Computed values

When CsRbMnHgF6 (F-43m) is calculated with PBEsol+U (remark: doubtful), the volume per atom is 17.1 Å³ per atom. We ran DFT (PBEsol) on a (11-20)-oriented HfZrCN surface (R3m) (8.1 Å thin film) and found that its work function Φ is 3.20 eV.